First-principles data

PBEsol on HSE06 geometries predicts that Co on Ti's site in rutile TiO2 (P42/mnm) (charge 0, spin 1/2, about C1 symmetry, nucleus: Ti with 6 O at 1.88 to 2.01 Å, 3.5 Å from the atom with the most spin) (remark: hardly checked against measurements for such a metal; a lower, rearranged state exists) has an isotropic part of the ⁴⁷Ti hyperfine tensor of 0.73 MHz and a ⁴⁷Ti anisotropic hyperfine coupling b (A∥ = a + 2b) of -0.03 MHz.